Calculated properties

crystal & symmetry & functional & r2SCAN logarithmically averaged phonon energy ħω_log [meV] & r2SCAN London penetration depth λ$_L$ in the clean limit [nm] & clean-limit coherence length (r2SCAN) [nm] & r2SCAN-calculated λ × mean-squared phonon energy [meV²] \\
\hline
Zr$_3$Ru$_2$CuIn$_3$ & P-62m & r2SCAN meta-GGA & 15.7 & 77 & 447 & 142 \\